DFT results

[r²SCAN] CrPt6Cu in Fm-3m: lattice parameter a = 7.775 Å
[rev-vdW-DF2] ZnAuLaAs2 in #156: average DOS within approximately ±0.2 eV of the Fermi level = 0.069 states/eV per atom
[GGA-PBEsol] InAuNi2Sb in #156, point defect Ni_i^{0}, 45-atom cell, from the pure elements: ΔEf = 0.06 eV
[r²SCAN] La5Mg4Sr in #123, point defect v_Mg^{0} (site 1 of 2), 40-atom cell, from the pure elements: ΔEf = 1.31 eV
[DD-r2SCANH] SrMgSe2 in R-3m: calculated widest DOS gap near the Fermi level EF = 3.845 eV, calculated energy separation between the highest filled and lowest empty states = 3.845 eV
[r²SCAN] Pt5Fe3 in #10: average DOS within approximately ±0.4 eV of the Fermi level = 0.614 states/eV per atom, maximum local spin moment = 3.493 μB
[r²SCAN] Ga2In5P3Sb4 in #8, point defect v_Ga^{0} (site 2 of 2), 42-atom cell, from the pure elements (remark: doubtful): ΔEf = 1.87 eV
[HSE] Ru2Si(010) in #62, 6.0 Å film: average DOS within approximately ±0.2 eV of the Fermi level = 0.588 states/eV per atom
[r²SCAN] GaTi6N(11-20) in #148, 7.7 Å film: avg. NN distance rNN = 2.115 Å, slab thickness d between the centres of the outermost atoms = 6.747 Å, shortest interatomic distance d_min = 1.950 Å
[PET-OMAD-S (machine-learned potential)] Pd8SbP2 in #12: heat of formation = -0.51 eV/atom
[WC] CoFeTi2Sb2(110) in #122, 6.2 Å film (remark: doubtful: it includes the strain energy of another functional's geometry): surface formation energy = 1.91 J m-2
[HSE] CoZrScGe2 in #12: average DOS within approximately ±0.4 eV of the Fermi level = 0.316 states/eV per atom